[HSE06 on r2SCAN geometries] a-InGaZnO4 obtained at a quenching rate of 3 K ps⁻¹, In atom (bonded to 6 O at 2.06 to 2.24 Å), defect-free, quenched sample 1 (remark: such values missed their lab check, which had only other elements; a learned potential made the glass): ¹¹⁵In NMR quadrupolar coupling parameter C_Q = -203 MHz